Calculated properties

Zr2Sn [I4/mcm, tetragonal], (101) surface, 4.4 Å thick by v2-sregTM -> density of states within about 0.2 eV of the Fermi level 1.289 states/eV per atom
TiTa [Cmmm] by HSE06 -> density of states within about 0.2 eV of the Fermi level 1.097 states/eV per atom
MnNi3Ga2 [P-3m1, trigonal], (10-10) surface, 10.5 Å thick by HSE06 -> density of states within about 0.2 eV of the Fermi level 0.251 states/eV per atom, spin polarisation near the Fermi level 13.24 %, largest spin moment on one atom 4.126 μB
Pd4Au5, slab cut parallel to the (100) plane, around 8 Å thick, {110} surface in the parent cubic setting by LDA -> density of states within about 0.2 eV of the Fermi level 0.854 states/eV per atom
TaWMo [Fmm2, orthorhombic] by PBEsol -> density of states within about 0.2 eV of the Fermi level 0.478 states/eV per atom, mean Fermi velocity 7.657 10⁵ m/s
Zr6NO2 [Pnnm, orthorhombic], (001) surface, 9.7 Å thick by r2SCAN -> density of states within about 0.2 eV of the Fermi level 0.663 states/eV per atom
Ta3Nb2VC6 [C2/m, monoclinic], (010) surface, 9.3 Å thick by HSE06 -> density of states within about 0.2 eV of the Fermi level 0.273 states/eV per atom
GeSbTe3 [R3m, rhombohedral] by r2SCAN -> density of states within about 0.2 eV of the Fermi level 0.483 states/eV per atom
PdFeOTe [P4/nmm, tetragonal], (100) surface, 5.8 Å thick by rMS-RPBEl -> density of states within about 0.2 eV of the Fermi level 0.506 states/eV per atom, spin polarisation near the Fermi level -20.71 %, largest spin moment on one atom 3.395 μB
TiTaMo2 [Cmcm], (001) surface, 4.5 Å film by HSE12 -> density of states within about 0.2 eV of the Fermi level 0.963 states/eV per atom
MnFeGe [Pmmn, orthorhombic], (010) surface, 7.5 Å thick by HSE12s -> density of states within about 0.2 eV of the Fermi level 0.238 states/eV per atom, spin polarisation near the Fermi level 18.20 %, largest spin moment on one atom 4.429 μB
Rh3Pt [P4/mmm, tetragonal] by PBEsol -> density of states within about 0.2 eV of the Fermi level 1.354 states/eV per atom, mean Fermi velocity 4.039 10⁵ m/s
MgYAuAg, slab cut parallel to the (110) plane, thickness ≈ 7 Å, Hg substituted for the outermost Ag by HSEsol -> density of states within about 0.2 eV of the Fermi level 0.579 states/eV per atom
Zr4Al [I4/m, tetragonal], (110) surface, 9.9 Å thick by vdW-DF3-opt1 -> density of states within about 0.2 eV of the Fermi level 1.381 states/eV per atom
La2Pd6Sn [P-3m1, trigonal], (10-10) surface, 9.9 Å thick by HSE06 (remark: doubtful) -> density of states within about 0.2 eV of the Fermi level 0.484 states/eV per atom
Hf2ZnC [Cmcm, orthorhombic], (001) surface, 8.9 Å thick by vdW-DF3-opt1 -> density of states within about 0.2 eV of the Fermi level 0.541 states/eV per atom
L12 AgCu3 [Pm-3m, cubic], (111) surface, 6.4 Å thick by MS-B86bl (remark: doubtful: the k-mesh, or the interpolation on it, may be too coarse) -> density of states within about 0.2 eV of the Fermi level 0.584 states/eV per atom
VPt4 [I4/m, tetragonal] by HSE06 -> density of states within about 0.2 eV of the Fermi level 0.809 states/eV per atom
HfAg4Zn5 [P4/mmm, tetragonal] by HSE06 -> density of states within about 0.2 eV of the Fermi level 0.310 states/eV per atom
Pd2PtSn2 [Cmc21] by HISS -> density of states within about 0.2 eV of the Fermi level 0.259 states/eV per atom
Mg3RhCu2, slab cut parallel to the (110) plane, thickness ≈ 9 Å by r2SCAN (remark: doubtful) -> density of states within about 0.2 eV of the Fermi level 0.614 states/eV per atom
Ti2PdN [R-3m, rhombohedral], (11-20) surface, 5.9 Å thick by r2SCAN -> density of states within about 0.2 eV of the Fermi level 0.762 states/eV per atom
Ni5SiSe2 [I4/mmm, tetragonal], nanosheet, 2-layer by r2SCAN -> density of states within about 0.2 eV of the Fermi level 0.548 states/eV per atom
NiB [I41/amd], (110) surface, 5.2 Å film by PBEsol -> density of states within about 0.2 eV of the Fermi level 0.453 states/eV per atom
Ca2YZn3, slab cut parallel to the (110) plane, thickness ≈ 8 Å, Ba substituted for the outermost Ca by r2SCAN (remark: doubtful) -> density of states within about 0.2 eV of the Fermi level 0.712 states/eV per atom
MoRh2Zn [P4/mmm, tetragonal], (110) surface, 5.9 Å thick by r²SCAN+rVV10 -> density of states within about 0.2 eV of the Fermi level 0.977 states/eV per atom
HfTi3As2P2 [P3m1] by r2SCAN -> density of states within about 0.2 eV of the Fermi level 0.339 states/eV per atom
Sc3Ir2Co [Cmmm, orthorhombic], (010) surface, 13.4 Å thick by HSE06 -> density of states within about 0.2 eV of the Fermi level 0.339 states/eV per atom, spin polarisation near the Fermi level 14.09 %, largest spin moment on one atom 1.828 μB
LaCo4B4 [P42/n], (001) surface, 7.5 Å film by PBEsol -> density of states within about 0.2 eV of the Fermi level 0.637 states/eV per atom
Au8Ga3Sn2 [C2/m, monoclinic], (100) surface, 13.4 Å thick by r2SCAN (remark: doubtful) -> density of states within about 0.2 eV of the Fermi level 0.382 states/eV per atom
HfTi2Al2 [P4/mbm, tetragonal], (100) surface, 7.4 Å thick by r2SCAN -> density of states within about 0.2 eV of the Fermi level 1.078 states/eV per atom
ScRu2Bi, slab cut parallel to the (110) plane, thickness ≈ 9 Å, Os substituted for the outermost Ru by optPBE-vdW -> density of states within about 0.2 eV of the Fermi level 0.824 states/eV per atom